LiCo2Ge (Fm-3m), double counting: fixed, kelvin: 600 by PBEsol+DMFT at 600 K with a fixed double counting → magnetic ions' share of the states at the poorer edge of the gap by DMFT, taken as 0 if there is no gap or a wide band sets it 0.0 %
NiZr2S4 (C2/m), double counting: fixed, kelvin: 600 by PBEsol+DMFT at 600 K with a fixed double counting → magnetic ions' share of the states at the poorer edge of the gap by DMFT, taken as 0 if there is no gap or a wide band sets it 0.0 %
Cr₃GaN (chromium gallium nitride) (P-4m2), double counting: fixed, kelvin: 600 by PBEsol+DMFT at 600 K with a fixed double counting → magnetic ions' share of the states at the poorer edge of the gap by DMFT, taken as 0 if there is no gap or a wide band sets it 0.0 %
Co2N (Pnnm), double counting: following, kelvin: 600 by PBEsol+DMFT at 600 K → magnetic ions' share of the states at the poorer edge of the gap by DMFT, taken as 0 if there is no gap or a wide band sets it 0.0 %